Crystal, Space group, Case, Theory, Density of states N(E) averaged over approximately E_F ± 0.4 eV [states/eV per atom]
Sr2CaPt8Pd, "C2/m, No. 12", "neutral Pt-site vacancy (7-fold site), 36-atom cell", PBEsol, 0.606